Simulation summary

## diamond (C), point defect Zn_C, charge -1, spin 1/2, about C3v symmetry, nucleus: C with 4 C at 1.53 to 1.54 Å, 3.73 Å from the atom with the most spin, mean of 3 alike
HSE06 hybrid DFT results
principal ¹³C hyperfine coupling constant of smallest magnitude: 3.58 MHz
principal ¹³C hyperfine coupling constant of intermediate magnitude: 3.72 MHz
A(¹³C) principal value (largest in magnitude): 7.05 MHz
core-polarization contribution to the ¹³C isotropic hyperfine coupling constant: -0.80 MHz

## 4H-SiC [P63mc], Be on C's site, 4H polytype, charge +1, spin 3/2, on the quasi-cubic site of C, about C3v symmetry, nucleus: C with 4 Si at 1.85 to 1.90 Å, 3.09 Å from the atom with the most spin, mean of 3 alike
HSE06 hybrid DFT results
remark: this charge is never the stable one
principal ¹³C hyperfine coupling constant of smallest magnitude: 4.62 MHz
principal ¹³C hyperfine coupling constant of intermediate magnitude: 5.16 MHz
A(¹³C) principal value (largest in magnitude): 11.7 MHz
core-polarization contribution to the ¹³C isotropic hyperfine coupling constant: -2.28 MHz